Computed values

At the HSE06 level, hexagonal C4 Ce2 F1 Li3 O12 [P6₃/mmc] shows a max. atomic spin moment m_s of 0.930 Bohr magnetons.
At the r²SCAN level, Zn2V3O8 [C2/m] (remark: doubtful: the cell isn't fully relaxed) shows a max. atomic spin moment m_s of 0.863 Bohr magnetons.
According to LDA, rhombohedral Bi2 Mn1 O6 Zn1 [R3] has a max. atomic spin moment m_s of 2.841 Bohr magnetons.
At the r2SCAN+D3(BJ) level, the (001) surface of K2RuBr6 [C2/m] (11.8 Å film) shows a max. atomic spin moment m_s of 1.500 Bohr magnetons.